Q: What does PBEsol on HSE06 geometries give for Al-site Y paired with Al-site Li in wurtzite aluminum nitride (charge -1, spin 1/2, about Cs symmetry, nucleus: N with 4 Al at 1.89 to 1.91 Å, 2.95 Å from the atom with the most spin, mean of 2 alike)?
A: The isotropic ¹⁴N hyperfine coupling a is 2.02 MHz, the axial ¹⁴N hyperfine coupling b (A∥ = a + 2b) is 1.74 MHz, the quadrupole coupling eQVzz/h of ¹⁴N is -0.16 MHz and the net spin on the atom (in its Voronoi cell) is 0.032 electrons.

Q: What does PBEsol on HSE06 geometries give for Fe on Ga's site next to Mg on Ga's site in wurtzite GaN (space group P63mc) (charge 0, spin 2, about Cs symmetry, nucleus: N with 1 Fe at 1.93 Å and 3 Ga at 1.96 to 1.98 Å, 1.93 Å from the atom with the most spin)?
A: The isotropic ¹⁴N hyperfine coupling a is 4.78 MHz, the axial ¹⁴N hyperfine coupling b (A∥ = a + 2b) is 1.20 MHz and the net spin on the atom (in its Voronoi cell) is 0.156 electrons.

Q: What does PBEsol on HSE06 geometries give for a B vacancy paired with B-site C in c-boron nitride (charge +1, spin 3/2, about Cs symmetry, nucleus: N with 3 B at 1.52 to 1.53 Å, 2.81 Å from the atom with the most spin, mean of 2 alike)?
A: The isotropic ¹⁴N hyperfine coupling a is 11.8 MHz, the axial ¹⁴N hyperfine coupling b (A∥ = a + 2b) is 9.60 MHz, the quadrupole coupling eQVzz/h of ¹⁴N is 1.66 MHz and the net spin on the atom (in its Voronoi cell) is 0.560 electrons.